DFT results

* H_O (one H on an O site) in amorphous In-Ga-Zn oxide with In:Ga:Zn = 5:1:6, +1 charge state, H–In bond lengths 1.85 Å and 2.13 Å, shortest H···O distance 2.71 Å: r2SCAN (remark: a learned potential made the glass; this method's wavenumbers just missed their lab check) highest harmonic wavenumber of H 1479 cm-1, Bader charge of H -0.49 e
* bare RuAl(110), C atom (bonded to H and 2 C, and to Ru of the surface; one of 2 alike) of intact adsorbed (2,4-dimethylpentadienyl)(ethylcyclopentadienyl)ruthenium, coverage 1.00 per nm²: r2SCAN ΔSCF on r2SCAN+rVV10 geometries (remark: its lab check passed, but had no case like this; partly dissociated, with a bond stretched by over 18%) core-level C 1s binding energy (from the Fermi level, calibrated to one measured line) 284.17 eV
* Al_Ga+H near the a-SiO<sub>2</sub>/a-InGaZnO<sub>4</sub> interface (model 2), d<sub>int</sub> = 2.3 Å (in a-InGaZnO<sub>4</sub>, from interface #1): HSE06 (remark: one site in one model; not checked against measurements) binding energy (positive if bound) relative to interstitial H 5.0 Å into the amorphous InGaZnO4 (Fermi level at the VBM of amorphous InGaZnO4) 0.21 eV, binding energy (positive if bound) relative to interstitial H 5.0 Å into the amorphous InGaZnO4 (Fermi level at mid-gap of amorphous InGaZnO4) 0.21 eV, binding energy (positive if bound) relative to interstitial H 5.0 Å into the amorphous InGaZnO4 (Fermi level at the CBM of amorphous InGaZnO4) 0.21 eV
* one Ni atom on free-standing monolayer h-BN with a six-atom hole (one ring) whose 6 rim atoms each carry one H, at the transition state for passing through: r2SCAN+rVV10 distance from the sheet's mid-plane 0.25 Å, Bader charge of Ni 0.12 e, Hirshfeld moment of Ni 0.00 μB, net spin moment 0 μB, shortest Ni-H distance 1.47 Å, shortest Ni-B distance 1.95 Å
* rhombohedral AlF<sub>3</sub>, boron interstitial: HSE06 distance from the B atom to its nearest neighbour, F (charge +3) 1.35 Å, distance from the B atom to its nearest neighbour, F (charge +1) 1.45 Å, distance from the B atom to its nearest neighbour, F (charge 0) 1.28 Å, distance from the B atom to its nearest neighbour, F (charge -1) 1.36 Å
* Ru, silver on a lattice site: PBEsol (remark: this method missed its lab check) change in formation energy at a hydrostatic volume change of -1.5% 88 meV, change in formation energy at a hydrostatic volume change of +1.5% -89 meV, change in formation energy at -2% biaxial strain in the (001) plane 122 meV, change in formation energy at +2% biaxial strain in the (001) plane -136 meV, change in formation energy at -1% strain under uniaxial stress along [100] 21 meV, change in formation energy at +1% strain under uniaxial stress along [100] -26 meV
* non-polar orthorhombic (Pbcn) HfO2 with uncompensated vacancies on 1.56% of the O sites, no external stress, supercell composition Hf<sub>32</sub>O<sub>63</sub>: PBEsol (remark: not checked against measurements) energy relative to the polar Pca21 phase 80.5 meV per formula unit
* InCl<sub>3</sub> adsorbed on Si(111)-(1×1)-H with monolayer H termination of the top Si atoms, molecular adsorption, coverage 0.87 nm⁻²: r2SCAN+rVV10 (remark: not checked against measurements; counts from the monomer, though the vapour can be largely dimers) adsorption energy (negative if bound) -0.62 eV
* OH-terminated amorphous SiO<sub>2</sub> (4.1 OH nm⁻²), surface Si atom (bonded to 4 O, and to O of the adsorbate; 1.5 Å below the adsorbate-free surface's top heavy atom) beside intact adsorbed AlMe2(OiPr), surface coverage 0.69 nm⁻²: r2SCAN+rVV10 (remark: one small patch, and a learned potential made the glass; the surface is metastable, as it has a lower form; at best metastable, as a reacted form is lower) shortest bond length Si-O 1.64 Å, longest bond length Si-O 1.97 Å, bond length Si-O (to the adsorbate) 1.73 Å
* dissociative electron attachment to gas-phase GeCl<sub>2</sub> yielding GeCl⁻ + Cl: CCSD(T)//ωB97X-D3(BJ) (remark: not checked against measurements) thermochemical threshold energy at 0 K 2.73 eV
* HfBe2 (P6/mmm), r2SCAN structure: HSE06 + Boltzmann transport with a constant mean free path (remark: the same calculation in r2SCAN missed its lab check; the lattice has imaginary phonons at 295 K in one or more functionals) apparent carrier density from the size of the mean Hall coefficient at 295 K 3.73 ×10²² cm⁻³, Hall mobility at 295 K per nm of mean free path 1.84 cm²/(V s)
* amorphous In-Ga-Zn-O (In:Ga:Zn = 1:1:2), Zn atom (bonded to 5 O at 2.05 to 2.31 Å), defect-free quenched configuration #5: HSE06 on r2SCAN geometries (remark: such values missed their lab check; a learned potential made the glass) quadrupole coupling C_Q of ⁶⁷Zn -14.6 MHz
* amorphous In-Ga-Zn-O (In:Ga:Zn = 1:1:4), In atom (bonded to 5 O; to 6 O without the defect; 2.55 Å from the defect) at an O vacancy (charge +2; the missing O was bonded to 1 In and 3 Zn; nearest metals Zn at 2.4 Å, Zn at 2.4 Å, Zn at 2.4 Å, In at 2.6 Å and Zn at 3.1 Å): LAK on r2SCAN geometries (remark: such values missed their lab check, which had only other elements; a learned potential made the glass; includes a lasting rearrangement of the glass; the sign means little, as η is near 1) quadrupole coupling C_Q of ¹¹⁵In 148 MHz
* gaseous RuH(PF3)3⁻, singlet, anion of: hydridotris(trifluorophosphine)ruthenium: ωB97X-D3(BJ) largest P-Ru-P angle 124 degrees
* alpha-Ti (P63/mmc), Cu on Ti's site next to a vacancy of Ti, in the lowest form on its migration path: r2SCAN local moment on the solute 0.0 μB, change in the total moment from the defect 0.5 μB
* dissociation of adsorbed Al(C<sub>2</sub>H<sub>5</sub>)Br into adsorbed AlBr and C<sub>2</sub>H<sub>5</sub> on the Al-terminated Al<sub>3</sub>Ti(110) surface: RPBE//rev-vdW-DF2 activation barrier from the adsorbed reactant 0.46 eV
* clean Mo(110) surface, Mo(CO)6 adsorbed on a full inhibitor layer of pyrrole (bound by pyrrole → C4H4N* + ½ H2; 4.6 per nm²), less one molecule per cell,, 10 Pa gas pressure, 1.54 nm² cell: transition-state theory on r2SCAN+rVV10 (remark: not checked against measurements; with estimated vibrations) log10 of the equilibrium fractional coverage by the intact molecule, ignoring reactions (250 °C) -9.9
* the gas-phase ion-pair formation e⁻ + HfOCl → HfCl⁺ + O⁻ + e⁻: B2GP-PLYP-D3(BJ)//ωB97X-D3(BJ) (remark: not checked against measurements) thermochemical threshold energy at 0 K 13.26 eV
* Rh (Fm-3m), adsorbed atomic O on the (111) surface, unreconstructed, with the A step (close-packed, with a square microfacet), on the vicinal (557) surface with terraces 13.1 Å wide, one O per 8.0 Å of step, with O at the step, bonded to 2 Rh of the step's edge: r2SCAN+rVV10 on rescaled PBEsol geometries (remark: not checked against measurements; run without spin, though the metal is nearly magnetic) energy relative to its best terrace site -0.15 eV
* cyclopentadienyl adsorbates on the Al/Ni-terminated NiAl(110) surface, supercell area of 0.94 nm²: rev-vdW-DF2 (remark: not checked against measurements; a forced packing, past saturation) mean formation energy per adsorbate (6.4 per nm², against CH4(g) and H2(g)) 6.91 eV
* electron-induced heterolytic cleavage MoHCl → MoCl⁺ + H⁻ in the gas phase: ωB97M-V//ωB97X-D3(BJ) (remark: not checked against measurements) thermochemical threshold energy at 0 K 9.70 eV
* a 5-atom Mo cluster on β-Si3N4(10-10) with 4.5 NH2 and 4.5 NH per nm², lowest heaped or upright form: r2SCAN+rVV10 shortest Mo-Mo distance within the cluster 2.23 Å, shortest distance to a surface N atom 2.28 Å, net Bader charge on the cluster 0.15 e, net Hirshfeld spin moment on the cluster 1.6 μB, adhesion energy against the free cluster frozen in this shape (positive if bound) 4.71 eV
* Sn substituting for Ti at the (011) twin boundary in C54 TiSi2, substituting on the most compressed Ti site, one solute atom per 1.13 nm², with a the shortest axis and c the longest: r2SCAN (remark: not checked against measurements) segregation energy from a substitutional site in bulk TiSi2 (negative if bound) 0.29 eV
* reaction HCl* → Cl* + H* on Al-terminated θ-CuAl2(001) precovered with 5.5 Cl per nm², supercell area of 1.46 nm²: rev-vdW-DF2 (remark: not checked against measurements; an adsorbed state may be short-lived) reaction energy (each species adsorbed separately) -0.84 eV